Simulation summary

With r²SCAN, we obtain for the Sr-Mg-Zn compound Sr6MgZn2 (space group Immm) an average net Bader charge per Sr atom of 0.98 e, an average net Bader charge per Mg atom of -1.96 e and an average net Bader charge per Zn atom of -1.95 e.
Calculations on calcium sulfate (space group I41/amd) with r²SCAN yield an average net Bader charge per Ca atom of 1.68 e, an average net Bader charge per S atom of 4.10 e and an average net Bader charge per O atom of -1.45 e.
Calculations on ScPd8Sb2 (space group Immm) with r²SCAN yield an average net Bader charge per Sc atom of 1.67 e, an average net Bader charge per Pd atom of -0.36 e and an average net Bader charge per Sb atom of 0.59 e.
With r²SCAN, we obtain for CaYCuAg (space group F-43m) an average net Bader charge per Ca atom of 1.31 e, an average net Bader charge per Y atom of 1.53 e, an average net Bader charge per Cu atom of -1.33 e and an average net Bader charge per Ag atom of -1.51 e.
With r²SCAN, we obtain for tin tungstate (space group Cmmm) an average net Bader charge per Sn atom of 2.58 e, an average net Bader charge per W atom of 2.43 e and an average net Bader charge per O atom of -1.25 e.
With r²SCAN, we obtain for ordered Ba0.5Ca1.5Ga (space group Cmmm) an average net Bader charge per Ba atom of 0.83 e, an average net Bader charge per Ca atom of 1.18 e and an average net Bader charge per Ga atom of -2.18 e.
Calculations on NaLi2Ba3H9 (sodium lithium barium hydride) (space group P-3m1) with r²SCAN yield an average net Bader charge per Na atom of 0.79 e, an average net Bader charge per Li atom of 0.87 e, an average net Bader charge per Ba atom of 1.41 e and an average net Bader charge per H atom of -0.75 e.
With r2SCAN+rVV10, we obtain for K2Ge3Br8 (space group C2/m) an average net Bader charge per K atom of 0.85 e, an average net Bader charge per Ge atom of 1.02 e and an average net Bader charge per Br atom of -0.60 e.
With r2SCAN+rVV10, we obtain for CsHIF (space group Cm) an average net Bader charge per Cs atom of 0.86 e, an average net Bader charge per H atom of 0.67 e, an average net Bader charge per I atom of -0.74 e and an average net Bader charge per F atom of -0.79 e.
Calculations on Ta3B4 (tantalum boride) (space group Immm) with r²SCAN yield an average net Bader charge per Ta atom of 1.28 e and an average net Bader charge per B atom of -0.96 e.
Calculations on AgCuBr3 (space group C2/c) with r2SCAN+U+rVV10 yield an average net Bader charge per Ag atom of 0.61 e, an average net Bader charge per Cu atom of 0.62 e and an average net Bader charge per Br atom of -0.41 e.
Calculations on LaRh3Sb (lanthanum rhodium antimonide) (space group Imma) with r²SCAN yield an average net Bader charge per La atom of 1.48 e, an average net Bader charge per Rh atom of -0.53 e and an average net Bader charge per Sb atom of 0.11 e.
With r²SCAN, we obtain for CaZn2WN4 (calcium zinc tungsten nitride) (space group Pmn21) an average net Bader charge per Ca atom of 1.53 e, an average net Bader charge per Zn atom of 1.13 e, an average net Bader charge per W atom of 2.45 e and an average net Bader charge per N atom of -1.56 e.
Calculations on C10H8FNO4 (space group P-1) with r2SCAN+rVV10 yield an average net Bader charge per C atom of 0.29 e, an average net Bader charge per H atom of 0.10 e, an average net Bader charge per O atom of -0.82 e, an average net Bader charge per N atom of 0.32 e and an average net Bader charge per F atom of -0.69 e.
With r²SCAN, we obtain for Ba2LaBiO6 (barium lanthanum bismuth oxide) (space group Fm-3m) an average net Bader charge per Ba atom of 1.61 e, an average net Bader charge per La atom of 2.10 e, an average net Bader charge per Bi atom of 2.60 e and an average net Bader charge per O atom of -1.32 e.
Calculations on FeRhAs4 (space group P2/m) with r²SCAN yield an average net Bader charge per Fe atom of 0.34 e, an average net Bader charge per Rh atom of -0.10 e and an average net Bader charge per As atom of -0.06 e.
With r²SCAN, we obtain for CeThTiN4 (cerium thorium titanium nitride) (space group Cmcm) an average net Bader charge per Ce atom of 2.03 e, an average net Bader charge per Th atom of 2.45 e, an average net Bader charge per Ti atom of 2.06 e and an average net Bader charge per N atom of -1.64 e.
Calculations on the Ni-Au-Sn compound NiAuSn4 (space group P21/c) with r²SCAN yield an average net Bader charge per Ni atom of -0.65 e, an average net Bader charge per Au atom of -0.83 e and an average net Bader charge per Sn atom of 0.37 e.
Calculations on the Sr-Au-Bi compound SrAu9Bi2 (space group R-3m) with r²SCAN yield an average net Bader charge per Sr atom of 1.52 e, an average net Bader charge per Au atom of -0.27 e and an average net Bader charge per Bi atom of 0.47 e.
With r²SCAN, we obtain for BaAgGe (barium silver germanide) (space group Pmma) an average net Bader charge per Ba atom of 1.26 e, an average net Bader charge per Ag atom of -0.53 e and an average net Bader charge per Ge atom of -0.74 e.
Calculations on C8H8N2S2 (space group P21/c) with r2SCAN+rVV10 yield an average net Bader charge per C atom of 0.06 e, an average net Bader charge per H atom of 0.27 e, an average net Bader charge per N atom of -1.29 e and an average net Bader charge per S atom of -0.05 e.
Calculations on the Sc-Hf-Al compound Sc2Hf2Al (space group Cmcm) with r²SCAN yield an average net Bader charge per Hf atom of -0.01 e and an average net Bader charge per Al atom of -1.27 e.
With r²SCAN, we obtain for MgPtAu2O4 (magnesium platinum gold oxide) (space group P2/m) an average net Bader charge per Mg atom of 1.76 e, an average net Bader charge per Pt atom of 1.57 e, an average net Bader charge per Au atom of 0.46 e and an average net Bader charge per O atom of -1.06 e.
With r²SCAN, we obtain for SrNiPtSi2 (strontium nickel platinum silicide) (space group I-4m2) an average net Bader charge per Sr atom of 1.38 e, an average net Bader charge per Ni atom of -0.27 e, an average net Bader charge per Pt atom of -1.65 e and an average net Bader charge per Si atom of 0.27 e.
With r²SCAN, we obtain for Pd16B3 (palladium boride) (space group C2/c) an average net Bader charge per Pd atom of -0.09 e and an average net Bader charge per B atom of 0.46 e.
With r2SCAN+rVV10, we obtain for AcS (actinium sulfide) (space group Fm-3m) an average net Bader charge per Ac atom of 1.69 e and an average net Bader charge per S atom of -1.69 e.
With r²SCAN, we obtain for Mg2RuIrP2 (magnesium ruthenium iridium phosphide) (space group Ibam) an average net Bader charge per Mg atom of 1.62 e, an average net Bader charge per Ru atom of -0.43 e, an average net Bader charge per Ir atom of -0.89 e and an average net Bader charge per P atom of -0.96 e.
Calculations on Ca6Pt2N (calcium platinum nitride) (space group P21/c) with r²SCAN yield an average net Bader charge per Ca atom of 1.26 e, an average net Bader charge per Pt atom of -2.78 e and an average net Bader charge per N atom of -2.03 e.
With r2SCAN+rVV10, we obtain for In2HfI2Cl4 (space group C2/m) an average net Bader charge per In atom of 0.79 e, an average net Bader charge per Hf atom of 2.35 e, an average net Bader charge per I atom of -0.57 e and an average net Bader charge per Cl atom of -0.70 e.
Calculations on ordered YTe0.25Se0.25S0.5 (space group P2/m) with r²SCAN yield an average net Bader charge per Y atom of 1.68 e, an average net Bader charge per Te atom of -1.45 e, an average net Bader charge per Se atom of -1.53 e and an average net Bader charge per S atom of -1.86 e.
Calculations on the Cr-Au-Zn compound CrAu8Zn2 (space group C2/m) with r²SCAN yield an average net Bader charge per Cr atom of 1.02 e, an average net Bader charge per Au atom of -0.30 e and an average net Bader charge per Zn atom of 0.68 e.
With r²SCAN, we obtain for MgRu2As2 (space group I4/mmm) an average net Bader charge per Mg atom of 1.63 e, an average net Bader charge per Ru atom of -0.49 e and an average net Bader charge per As atom of -0.32 e.